Calculated properties

hafnium tin sulfide (HfSnS4), atomically thin sheet by HSE06@PBE -> theoretical electronic band gap 1.22 eV
SnGe3Si2N8 (Pm), +1.5% shear strain between [001] and [010] by DFT-PBE -> mean NN distance 1.802 Å, distance from nitrogen to the closest atom in its first coordination shell 1.702 Å, first-shell N bond distance (max.) 2.033 Å
AgFLuP (R3m, No. 160) by HSE06@PBE -> theoretical electronic band gap 1.18 eV
mercury zinc telluride (Hg2ZnTe3) (Imm2, No. 44), biaxially strained by -0.75% in the (010) plane by Stillinger-Weber (force field) -> mean atomic volume 31.6 Å³/atom
Cd2SeTe (R3m), -1% biaxial strain in the (0001) plane by DFT-PBEsol -> elastic strain energy 1.717 meV/atom, mean in-plane stress (negative in compression) -0.780 GPa
Al2AsP (R3m, No. 160), biaxially strained by -1.2% in the (0001) plane by GFN1-xTB (tight binding) -> mean atomic volume 21.1 Å³/atom
Nb2MoGe2Si4 (Cm) by DFT-PBE -> average Nb-site bond length (10 nearest neighbors) 2.727 Å
MoPtMn2 (F-43m) by MACE-MPA-0 (machine-learned potential) (remark: without LO-TO splitting) -> highest Γ-point phonon frequency 169 cm⁻¹
Ba2HgFeS4 (P4/mmm), +1% biaxial strain in the (110) plane, other dimensions held by DFT-PBEsol -> total density of states (TDOS) at EF 0.324 states/eV per atom, spin polarisation near the Fermi level -76.82 %, maximum local spin moment 2.748 Bohr magnetons, elastic strain energy 1.424 meV/atom, mean in-plane stress (negative in compression) 0.835 GPa
intermetallic Co3Pt2Mn2 (I4/mmm, No. 139) by PET-OMat-S (machine-learned potential) -> mean atomic volume 12.2 Å³/atom
tin titanium oxide (SnTiO3) (Amm2, No. 38), under an applied pressure of 2.5 GPa by DFT-PBEsol (remark: doubtful) -> distance from tin to the closest atom in its first coordination shell 2.198 Å
intermetallic Fe6GaBi (P-6m2, No. 187), ferromagnetic (0001) planes stacked antiferromagnetically by DFT-PBE -> magnetic moment 0.03 Bohr magnetons per atom